First-principles data

1. α-Al2O3 (R-3c), Y on Al's site next to interstitial O, charge -1, spin 1/2, about C1 symmetry, nucleus: O with 3 Al at 1.79 to 1.90 Å and 1 Y at 2.11 Å, 3.86 Å from the atom with the most spin: PBEsol on HSE06 geometries (remark: this charge is never the stable one) isotropic hyperfine interaction with the oxygen-17 nucleus -10.2 MHz, ¹⁷O anisotropic hfi parameter (A∥ − a)/2 -7.27 MHz, ¹⁷O quadrupole coupling constant 2.99 MHz, ∫(ρ↑ − ρ↓) dV over the atom's Voronoi cell 0.040 electrons
2. baddeleyite-type HfO2, carbon dopant on an oxygen site complexed with a magnesium dopant on a hafnium site (C_O–Mg_Hf), charge +1, spin 1/2, on the O site with 3 Hf at a mean 2.08 Å, about C1 symmetry, nucleus: O with 1 C at 1.43 Å, 2 Hf at 2.19 to 2.21 Å and 1 Mg at 2.46 Å, 1.43 Å from the atom with the most spin: DD-PBE0 on HSE06 geometries isotropic hyperfine interaction with the oxygen-17 nucleus -11.8 MHz, ¹⁷O anisotropic hfi parameter (A∥ − a)/2 -17.2 MHz, ¹⁷O quadrupole coupling constant -7.27 MHz, ∫(ρ↑ − ρ↓) dV over the atom's Voronoi cell 0.098 electrons